DFT results

Calculations on a surface Cu atom (bonded to 7 Cu, and to C and Co of the adsorbate; 0.1 Å above the adsorbate-free surface's top heavy atom; one of 3 alike) beside the adsorbed product of the step CoCp(CO)2 → Co(C5H5)(CO)* + CO* on pristine copper (110) substrate (at a coverage of 0.93/nm²) with r²SCAN on r²SCAN+rVV10 geometries (remark: the product may have lower forms) yield a ground-state QTAIM charge of Cu of 0.10 e, a Bader atomic charge q(Cu) in the core-hole final state, hole charge counted of 0.59 e and a spread of initial-state Cu 2p3/2 binding-energy shifts over like sites (maximum minus minimum) of 0.26 eV.